First-principles data

hexagonal Mn2P was studied in DFT (r2SCAN), where its 11 component of the elastic stiffness tensor in Voigt notation equals 238 GPa, its 12 component of the elastic stiffness tensor in Voigt notation equals 62.0 GPa, its 13 component of the elastic stiffness tensor in Voigt notation equals 61.8 GPa, its 33 component of the elastic stiffness tensor in Voigt notation equals 171 GPa and its 44 component of the elastic stiffness tensor in Voigt notation equals 101 GPa.
Ca8Fe5Al3O20 [P1, #1] was studied in r2SCAN+U, where its 44 component of the elastic stiffness tensor in Voigt notation equals 74.9 GPa, its 55 component of the elastic stiffness tensor in Voigt notation equals 66.0 GPa, its 66 component of the elastic stiffness tensor in Voigt notation equals 84.1 GPa, its 14 component of the elastic stiffness tensor in Voigt notation equals 23.2 GPa, its 15 component of the elastic stiffness tensor in Voigt notation equals 0.3 GPa and its 16 component of the elastic stiffness tensor in Voigt notation equals 0.7 GPa.
BaPb3 [R-3m, #166] was studied in DFT (r2SCAN), where its worst-axis ρ0λ equals 34.5 ×10⁻¹⁶ Ω m².
K3MnO4 [P2_13, #198] was studied in r2SCAN+U, where its manganese site moment equals 1.54 μB.
CaSnF6 [R-3, #148] was studied in DFT (r2SCAN), where its principal component of the electric field gradient at the fluorine site equals 11.8 ×10²¹ V/m² and its F-site field-gradient asymmetry parameter equals 0.05.
Li2SrGeO2S2 [C2] was studied in DFT (r2SCAN), where its size of the S NMR quadrupolar coupling CQ equals 21.9 MHz and its highest pure quadrupole resonance frequency of sulfur equals 11.0 MHz.
RbPuWO6 [Imma] was studied in DFT (r2SCAN), where its atomic volume equals 16.9 Å^3/atom.
Within DFT (r2SCAN), RbIO3 [R3m, #160] is found to have a bulk elastic modulus of 26 GPa.
Ca2InGe [P21/m] was studied in DFT (r2SCAN), where its atomic volume equals 27.9 Å^3/atom.
Within r2SCAN+U, LiTlNiF6 [P4_2nm, #102] is found to have an in-plane (ab) electron effective mass of 0.69 m₀ and a c-axis electron effective mass of 0.67 m₀.
Within DFT (r2SCAN), SnTaS2 [P-6m2, #187] is found to have a principal component of the electric field gradient at the sulfur site of 2.03 ×10²¹ V/m², a S-site field-gradient asymmetry parameter of 0.00, a size of the S NMR quadrupolar coupling CQ of 3.41 MHz and a highest pure quadrupole resonance frequency of sulfur of 1.71 MHz.
Within r2SCAN+rVV10, NaLiIn2I4 [P2/m, #10] is found to have an electron DOS mass mde of 0.47 m₀, a 300 K effective density of conduction-band states NC of 8e+18 cm⁻³, an energy of the next conduction band above the lowest one of 0.22 eV, a mh* of 0.53 m₀, a density-of-states mass md* for holes of 0.68 m₀ and an effective valence band density of states (300 K) of 1.4e+19 cm⁻³.